| Crystal | Symmetry | Case | Functional | Remark | Result |
|---|---|---|---|---|---|
| tetragonal B4Co4La(0 0 1) surface | P42/n | 3.8 Å film | r2SCAN | - | density of states within about 0.2 eV of the Fermi level 0.694 states/eV per atom |
| AgBi2Se3Cl | P21/m | (010) surface, 10.2 Å film | r2SCAN | doubtful: it includes the strain energy of another functional's geometry | surface energy 0.4 J/m2 |
| orthorhombic Ca2MnSe3 | Cmcm | Cu(Mn), 1 in 6 | AK13 | - | net spin moment of the cell 24 μB; largest spin moment on one atom 4.358 μB |
| monoclinic HfO8SnZn4 | P2/m | neutral H(i), 28-atom cell, from the pure elements | MS-PBEl | doubtful: it includes the strain energy of another functional's geometry | formation energy 0.9 eV |
| GaAlAsSb | P3m1 | - | r2SCAN | - | lattice constant a 4.182 Å; lattice constant c 20.53 Å |
| hexagonal Al3Hf2Ru | P63/mmc | - | r2SCAN | - | formation energy -0.7 eV/atom |
| hexagonal CoGa3Ge2La3(10-10) surface | P-62m | 12.4 Å film | HSE06 | - | computed band gap 0.0 eV |
| cubic AgBiSn | F-43m | Mg(Ag), 1 in 8 | TM | doubtful: it includes the strain energy of another functional's geometry | substitution energy -0.3 eV |